{"compound": "bare Cu(111)", "system": "C atom (bonded to O and 3 C) of intact adsorbed tBuOH, coverage 1.14 per nm²", "method": "PBEsol ΔSCF on r²SCAN+rVV10 geometries", "remark": "not checked against measurements; the hole is probably overscreened in this small cell", "core-level C 1s binding-energy shift (relative to C bonded to O and 3 C in gaseous tBuOH, after adding the adsorbate-free surface's work function) [eV]": -0.50}
{"compound": "Ge(100)-(2×1) with the dangling bond of every dimer atom saturated by one H", "system": "C atom (in C2H6Ga; bonded to 3 H and Ga; one of 2 alike) of reacted GaMe3 (split into C2H6Ga (on Ge) and CH3 (on Ge)), 0.78 nm⁻² coverage", "method": "PBEsol ΔSCF on r²SCAN+rVV10 geometries", "remark": "not checked against measurements; other products may be lower", "ΔBE(C 1s) vs. C bonded to 3 H and Ga in GaMe3(g) [eV]": -1.03}